| Compound | Space group | System | Theory | Result |
|---|---|---|---|---|
| Ta2O5 | Cmmm, No. 65 | -1.6% (001) biaxial strain | PET-OMAD-S (machine-learned potential) | wavenumber of the lowest-lying optical phonon at the Brillouin zone centre (negative if imaginary) -45.36 1/cm |
| GeSi2 | C2/m, No. 12 | uniaxial ε_[100] = +3.6%, ε⊥ = 0 | MACE-MPA-0 (machine-learned potential) | wavenumber of the lowest-lying optical phonon at the Brillouin zone centre (negative if imaginary) 111.5 1/cm |
| SbBa3 | Fm-3m, No. 225 | - | BLYP | wavenumber of the lowest-lying optical phonon at the Brillouin zone centre (negative if imaginary) 44.47 1/cm |
| GaAsP2Te6 | R3, No. 146 | - | r2SCAN+rVV10 | wavenumber of the lowest-lying optical phonon at the Brillouin zone centre (negative if imaginary) 30.36 1/cm |
| AlGa5N6 | Cm, No. 8 | - | PET-OMAD-S (machine-learned potential) | wavenumber of the lowest-lying optical phonon at the Brillouin zone centre (negative if imaginary) 135.0 1/cm |
| Zr4CP4 | I4/mmm | - | PET-OMAD-S (machine-learned potential) | wavenumber of the lowest-lying optical phonon at the Brillouin zone centre (negative if imaginary) 28.43 1/cm |
| GaNbO4 | Cmmm | - | GGA-PBE | wavenumber of the lowest-lying optical phonon at the Brillouin zone centre (negative if imaginary) -55.30 1/cm |
| ordered CdSe0.5S0.5 | P-4m2, No. 115 | - | SevenNet-0 (machine-learned potential) | wavenumber of the lowest-lying optical phonon at the Brillouin zone centre (negative if imaginary) 49.75 1/cm |
| Mg2AsI | R3m, No. 160 | - | PET-MAD-S 1.6 (machine-learned potential) | wavenumber of the lowest-lying optical phonon at the Brillouin zone centre (negative if imaginary) 37.08 1/cm |
| HfTiTaN3 | P3m1, No. 156 | - | SevenNet-l3i5 (machine-learned potential) | wavenumber of the lowest-lying optical phonon at the Brillouin zone centre (negative if imaginary) 79.78 1/cm |
| cubic double perovskite Ba2BiTaO6 | - | uniaxial strain ε = +0.75% along [001] | GGA-PBE | wavenumber of the lowest-lying optical phonon at the Brillouin zone centre (negative if imaginary) -136.7 1/cm |
| ordered In0.5Ga0.5Sb | P3m1, No. 156 | external pressure of 0.5 GPa | PET-OMat-S (machine-learned potential) | wavenumber of the lowest-lying optical phonon at the Brillouin zone centre (negative if imaginary) 31.04 1/cm |
| MgGa2GeN4 | I-4 | +3% biaxial strain in the (110) plane | GGA-PBEsol | wavenumber of the lowest-lying optical phonon at the Brillouin zone centre (negative if imaginary) 193.1 1/cm; average high-frequency dielectric constant 5.956 |
| MgGeN2 | P3m1 | - | GGA-PBEsol | wavenumber of the lowest-lying optical phonon at the Brillouin zone centre (negative if imaginary) 154.8 1/cm |
| YAlN2 | P3m1, No. 156 | - | GGA-PBEsol | wavenumber of the lowest-lying optical phonon at the Brillouin zone centre (negative if imaginary) 169.9 1/cm; average high-frequency dielectric constant 6.254; orientationally averaged refractive index in the long-wavelength limit 2.501; birefringence Δn (ne − no) -0.135 |
| argutite (GeO2) | - | strained +2.25% in shear between [110] and [001] | PET-OMat-S (machine-learned potential) | wavenumber of the lowest-lying optical phonon at the Brillouin zone centre (negative if imaginary) 104.3 1/cm |
| fluorite-type Al2Cu | Fm-3m, No. 225 | +3% (001) biaxial strain | EAM (force field) | wavenumber of the lowest-lying optical phonon at the Brillouin zone centre (negative if imaginary) 247.0 1/cm |
| ordered Ga0.5Al0.5P | P3m1, No. 156 | - | r²SCAN | wavenumber of the lowest-lying optical phonon at the Brillouin zone centre (negative if imaginary) 96.78 1/cm; average high-frequency dielectric constant 8.315; orientationally averaged refractive index in the long-wavelength limit 2.884 |
| wurtzite MgTe | P6_3mc, No. 186 | - | GGA-PBE | wavenumber of the lowest-lying optical phonon at the Brillouin zone centre (negative if imaginary) 39.44 1/cm; average high-frequency dielectric constant 5.540; orientationally averaged refractive index in the long-wavelength limit 2.354; birefringence Δn (ne − no) 0.025 |
| InSc2BN4 | Cm, No. 8 | +1.5% (010) biaxial strain | GGA-PBEsol | wavenumber of the lowest-lying optical phonon at the Brillouin zone centre (negative if imaginary) -446.8 1/cm |
| BAl2N3 | Immm, No. 71 | - | GGA-PBE | wavenumber of the lowest-lying optical phonon at the Brillouin zone centre (negative if imaginary) -714.2 1/cm |
| CuPt-ordered In0.5Ga0.5P | - | -2% (0001) biaxial strain | GGA-PBE | wavenumber of the lowest-lying optical phonon at the Brillouin zone centre (negative if imaginary) 63.63 1/cm |
| RhAl3 | P4/mmm, No. 123 | - | GGA-PBE | wavenumber of the lowest-lying optical phonon at the Brillouin zone centre (negative if imaginary) 93.68 1/cm |
| Ti | P6/mmm, No. 191 | - | GGA-PBEsol | wavenumber of the lowest-lying optical phonon at the Brillouin zone centre (negative if imaginary) 138.2 1/cm |